DFT results

We ran N12 on Rb₂KTaNb₂O₉ (No. 156) and found that its mean atomic volume is 13 Å^3/atom.
When ordered Rb₀.₅Na₀.₅PbAs (No. 8) is calculated with r2SCAN0, the mean atomic volume is 32 Å^3/atom.